Computed values

With r2SCAN on HSE06 geometries, we obtain for Ca on Al's site next to interstitial H in wurtzite AlN in P63mc (charge -1, spin 1/2, about Cs symmetry, nucleus: Al with 4 N at 1.85 to 1.94 Å and 1 H at 2.00 Å, 2.0 Å from the atom with the most spin, mean of 2 alike) (remark: this charge is never the stable one) a ²⁷Al CQ of 2.23 MHz and a ∫(ρ↑ − ρ↓) dV over the atom's Voronoi cell of 0.001 electrons.
With r2SCAN on HSE06 geometries, we obtain for Ge on Al's site next to Ge on Al's site in α-Al2O3 in R-3c (charge +1, spin 1/2, about C3 symmetry, nucleus: Al with 6 O at 1.83 to 2.00 Å, 3.4 Å from the atom with the most spin, mean of 3 alike) (remark: this charge is never the stable one; the sign means little, as η is near 1) a ²⁷Al CQ of -2.86 MHz.